Na2Bi2S3Se (space group Imm2) was studied in PET-OMat-S (machine-learned potential), where its E_f equals -0.7 eV/atom.
Pb3Zr2S7 (space group I4/mmm) was studied in GGA-PBEsol, where its calculated density equals 5.814 g cm⁻³, its mean nearest-neighbour distance equals 2.600 Å, its lattice parameter a equals 4.944 Å, its length of lattice vector c equals 24.04 Å and its average distance from the S site to the atoms in its nearest-neighbour shell equals 2.483 Å.